formula; symmetry; method; remark; net magnetic moment μ [μ_B/atom]
YbNiIn2; Cmcm; DFT (PBEsol); -; 0.0
In2Ga4Al2SbAs7; Pm; r2SCAN+rVV10; -; 0.0
RbRa27In24OSe19; Cm; r2SCAN+rVV10; -; 0.0
MgSnS2; R-3m; r2SCAN+rVV10; -; 0.0
Ti3BO; P21/c; DFT (r2SCAN); -; 0.0
Tl2Si2Se5; Cmcm; DFT (r2SCAN); -; 0.0
SrLaAlZrO6; R3; DFT (r2SCAN); -; 0.0
Ni2Ga3; P3m1; DFT (r2SCAN); -; 0.0
PdTi11O24; Pmmm; r2SCAN+U; -; 0.0
K7Na8MoC16; Pm; DFT (r2SCAN); -; 0.2
Cs2K3Li3BaCaNi2As4S4; P-1; r2SCANh; -; 0.0
IrWTe4; Pmn21; r2SCAN+rVV10; the magnetic order is undecided; 0.0
MgTi2O2(PO4)2; P21/c; r2SCAN+rVV10; -; 0.0
Hf6Pb4B3; P-3m1; DFT (r2SCAN); -; 0.0
Cs3NaMg4Te4Cl4; P-43m; r2SCAN+rVV10; -; 0.0
Ta2WAgP2S2; P-6m2; DFT (PBEsol); -; 0.0
Th7ZrN8H8; F-43m; DFT (r2SCAN); -; 0.0
BaLaHOF2; R-3m; r2SCAN+rVV10; -; 0.0
Ti4Pt2B9; P3m1; DFT (PBEsol); -; 0.0
TaAu2; I4/mmm; revTPSS; -; 0.0
Lu3AsSe3; I4132; DFT (r2SCAN); -; 0.0
Ru3SeS5; Pmn21; DFT (r2SCAN); -; 0.0
Hf4C3O2; P-3m1; DFT (r2SCAN); -; 0.0
SbAs3Te6; P21/m; r2SCAN+rVV10; -; 0.0
La3BN3; P4/mmm; DFT (PBEsol); -; 0.0
Ca3Mo2O7; Cmc21; DFT (r2SCAN); -; 0.0
In7Ga8Al16SbO48; P2; hybrid DFT (HSE06); -; 0.0
Zr2Pb2C; P-3m1; DFT (r2SCAN); the magnetic order is undecided; 0.1
CuMoS3; Pmc21; DFT (r2SCAN); -; 0.0
Cu2FeInSe4; I-42m; r2SCAN+rVV10; -; 0.0
Sr7BePt8F48; R-3; r2SCAN0; -; 0.0
tin diselenide; P2/m; r2SCAN+rVV10; -; 0.0